First-principles data

Q: What does HSE06 give for Ba incorporated on the Sr sublattice (BaSr) in hexagonal SrHg3 [P63/mmc, #194] (1 in 6)?
A: The average DOS within approximately ±0.4 eV of the Fermi level is 0.459 states/eV per atom.

Q: What does HISS give for Zn substituting for Ni (site 1 of 4) in Ti4Ni4Ge3Si [Pm] (1 in 8)?
A: The average DOS within approximately ±0.4 eV of the Fermi level is 0.354 states/eV per atom.

Q: What does mBEEF give for tetragonal ZrPdHg2 [P4/mmm, #123] (remark: doubtful: the cell and its end members may not have kept one structure)?
A: The ΔH_mix relative to ZrHg (P4/mmm) and PdHg (P4/mmm) is 32.46 meV atom⁻¹.

Task: estimate the LC-ωPBE result for Y substituting for Ag in chalcopyrite AgGaS2 [I-42d] (1 in 16) (remark: doubtful: a hybrid seldom loses a moment, so this one has probably kept a false state from its start).
Answer: calculated maximum bandgap in the neighbourhood of the Fermi energy 4.004 eV, net spin magnetization integrated over the cell 0.000 μ_B and maximum local spin moment 0.000 μ_B
Measurements on undoped AgGaS2 (I-42d) find a band gap of 2.7 eV.